Cl6 In1 Np1 Rb1 (space group P4₂nm, no. 102) by r2SCAN+U → ΔEf -1.90 eV atom⁻¹